B2GP-PLYP-D3(BJ)//ωB97X-D3(BJ) gives the gas-phase dissociative ionization e⁻ + CoCl2(SMe2) → CoCl(SMe2) + Cl⁺ + 2 e⁻ (remark: not checked against measurements) a thermochemical threshold energy at 0 K of 16.16 eV.
transition-state theory on r2SCAN+rVV10 gives the reaction HfCpCl3 → Hf(C5H5)Cl2* + Cl* (HfCpCl3 = trichloro(cyclopentadienyl)hafnium) on a-TiO2 (4.1 OH/nm²) (1.46 nm² periodic slab, gas held at 10 Pa) (remark: this method missed its lab check on sticking probabilities; one patch of a glass that a learned potential made; the saddle may be that of another motion) a log10 of the prefactor of the reaction from the adsorbed state in s⁻¹ (250 °C) of 12.5 and a log10 of the rate constant of the reaction from the adsorbed state in s⁻¹ (250 °C) of 8.8.
RPBE on rescaled rev-vdW-DF2 geometries gives one H atom filling a monovacancy 2.1 Å beneath the Cu(111) surface (H sits at the side of the vacancy, whose formation is included) (remark: the same calculation in rev-vdW-DF2 missed its lab check on pure metals; metastable, as the impurity lies lower away from the site) a substitution energy (H taken from gaseous ½ H2, Cu returned to solid Cu) of 1.20 eV and a segregation energy (from the like site 4.1 Å deep, negative if this site is favored) of -0.09 eV.
PBEsol on rescaled r2SCAN geometries gives the substitutional-interstitial Cu-C pair (Cu on the Ir site) in Ir [Fm-3m, no. 225] (108 atoms in the defect-free supercell) (remark: not checked against measurements) a binding energy (of the most stable configuration found, positive if they attract) of 0.389 eV.